DFT results

| Formula | Symmetry | System | Functional | Result |
|---|---|---|---|---|
| defect chalcopyrite zinc indium selenide | - | +1% biaxial strain in the (001) plane | DFT-PBE | strain-induced change in total energy 0.769 meV/atom; mean in-plane stress (negative in compression) 0.428 GPa |
| W3MoS4Se4 | P3m1 | -3% biaxial strain in the (0001) plane, other dimensions held | PET-OMat-S+D3(BJ) (machine-learned potential) | strain-induced change in total energy 28.17 meV/atom; mean in-plane stress (negative in compression) -8.592 GPa |
| Cd3SSeTe | P3m1 | -2% biaxial strain in the (11-20) plane | DFT-PBEsol | strain-induced change in total energy 5.648 meV/atom; mean in-plane stress (negative in compression) -1.468 GPa |
| TlSbPBr | R3m | +1.6% biaxial strain in the (0001) plane | PET-OMAD-S (machine-learned potential) | strain-induced change in total energy 1.758 meV/atom; mean in-plane stress (negative in compression) 0.631 GPa |
| Sc2InGaO6 | P-3m1 | -0.8% biaxial strain in the (0001) plane | MACE-MPA-0+D3(BJ) (machine-learned potential) | strain-induced change in total energy 1.844 meV/atom; mean in-plane stress (negative in compression) -3.039 GPa |
| NiCo2Se4 | Fd-3m | -2% biaxial strain in the (001) plane | PET-OMat-S (machine-learned potential) | strain-induced change in total energy 7.032 meV/atom; mean in-plane stress (negative in compression) -3.364 GPa |
| MgZn2O3 | Cm | -1.2% biaxial strain in the (100) plane | DFT-PBEsol | strain-induced change in total energy 2.012 meV/atom; mean in-plane stress (negative in compression) -2.151 GPa |
| WMoS2Se2 | Cm | -0.8% uniaxial strain along [010] | GFN1-xTB (tight binding) | strain-induced change in total energy 0.594 meV/atom; σ_uniaxial (tensile > 0) -1.312 GPa |
| ZrTiS4 | I-4m2 | -1% biaxial strain in the (110) plane | PET-OMat-S (machine-learned potential) | strain-induced change in total energy 0.965 meV/atom; mean in-plane stress (negative in compression) -0.678 GPa |
| WSeTe | - | sheet, +1.5% biaxial strain in its plane | DFT-PBEsol | strain-induced change in total energy 5.804 meV/atom; average in-plane stress (tensile positive) 1.850 N/m |
| ZnTe | F-43m | +1% biaxial strain in the (001) plane | DFT-PBE | strain-induced change in total energy 0.987 meV/atom; mean in-plane stress (negative in compression) 0.587 GPa |
| ZnCd3O4 | P-43m | +1% biaxial strain in the (001) plane | DFT-PBEsol | strain-induced change in total energy 0.397 meV/atom; mean in-plane stress (negative in compression) 0.468 GPa |
| SnGe | P63mc | -1.6% uniaxial strain along [11-20] | GFN1-xTB (tight binding) | strain-induced change in total energy 1.567 meV/atom; σ_uniaxial (tensile > 0) -1.103 GPa |
| Mg3ZnO4 | Cmmm | -1.2% biaxial strain in the (001) plane | AM05 | strain-induced change in total energy 3.110 meV/atom; mean in-plane stress (negative in compression) -4.401 GPa |
| TiPdGe2 | Pmn21 | +1.12% shear strain between [001] and [100] | PET-OMAD-S (machine-learned potential) | strain-induced change in total energy 0.126 meV/atom; shear stress component 0.252 GPa |
| Zn2SeTe | P3m1 | +3% biaxial strain in the (0001) plane, other dimensions held | DFT-PBEsol | strain-induced change in total energy 16.11 meV/atom; mean in-plane stress (negative in compression) 3.503 GPa |